Simulation summary

With r²SCAN+rVV10, we obtain for a surface O atom (bonded to H, and to C of the adsorbate; donating an H bond to O; 0.5 Å above the adsorbate-free surface's top heavy atom) beside reacted HNCO (turned into CH2NO2 (with OH from the slab, on Si)) on (101) surface of α-cristobalite SiO2 with a single-silanol density of 4.9 nm⁻² (adsorbate coverage of 0.61 per nm²) (remark: other products may be lower) a bond length O-H of 0.98 Å, a bond length O-C (to the adsorbate) of 1.33 Å and a hydrogen-bond length from H to its acceptor (donated to O) of 1.98 Å.
With r²SCAN+rVV10, we obtain for an O atom (in Cl3HMoO; bonded to H and Mo; accepting an H bond from O) of the adsorbed product of the step O-MoCl4* + H2O → O-MoCl3(OH)* + HCl (earlier: MoCl5 binds at O-H and loses Cl as HCl) on hydroxyl-terminated α-Al2O3(0001) at a bridging OH coverage of 15.3 nm⁻² (adsorbate coverage of 0.73 per nm²) (remark: the product may have lower forms) a bond length O-H of 0.97 Å, a bond length O-Mo of 1.92 Å, a hydrogen-bond length from H to its acceptor (accepted from O) of 2.07 Å and a height above the adsorbate-free surface's top heavy atom of 2.6 Å.
With r²SCAN+rVV10, we obtain for an O atom (bonded to H and C, and to Hf of the surface; donating an H bond to O) of intact adsorbed MeOH on fluorinated monoclinic HfO2(001), with 7.6 bridging F per nm² (coverage 0.95 per nm²) (remark: one of several forms of this termination; the surface is metastable, as it has a lower form) a bond length O-H of 0.98 Å, a bond length O-C of 1.44 Å, a bond length O-Hf (to the surface) of 2.24 Å, a hydrogen-bond length from H to its acceptor (donated to O) of 1.91 Å and a height above the adsorbate-free surface's top heavy atom of 0.9 Å.